Computed values

r2SCAN+rVV10 gives C₁₂H₃₀N₈O₆Pt (No. 2) an energy above the convex hull of 111 meV/atom, a cohesive energy per atom of 4.33 eV per atom, a D_calc of 2.06 g/cc and a ΔE_f with SOC of -0.399 eV per atom.